| compound | system | functional | remark | result |
|---|---|---|---|---|
| KNbO3(001) thin-film capacitor (polar tetragonal P4mm phase) with Rh-terminated RhAl(001) electrodes at zero bias (short circuit) | film: 17 cation layers, termination: KO, electrodes: RhAl (CsCl prototype) strained to the film, model: abrupt single-domain | r2SCAN+rVV10 | this method missed its lab check; the electrode is strained by up to 5.6%; carriers spilled into the film in r2SCAN+rVV10, so barriers and fields reflect a pinned band edge, not the interface; includes any change in the interface's bonding | change in electron barrier height on polarisation reversal (pointing away from the electrode minus towards it) 0.91 eV; switching-induced shift of the electron injection barrier, extrapolated to a thick film (P away from minus toward the electrode) 1.42 eV; effective interfacial screening length 0.167 Å |
| a shorted capacitor of tetragonal (P4mm) PbZr0.5Ti0.5O3 (001) between Pt(001) electrodes | 17 cation planes thick, ending in (Zr,Ti)O2, ordered alloy, fcc Pt strained to fit the film, abrupt single-domain model | TASK on r2SCAN+rVV10 geometries | the same calculation in r2SCAN+rVV10 missed its lab check; includes any change in the interface's bonding | change in electron barrier height on polarisation reversal (pointing away from the electrode minus towards it) 0.51 eV |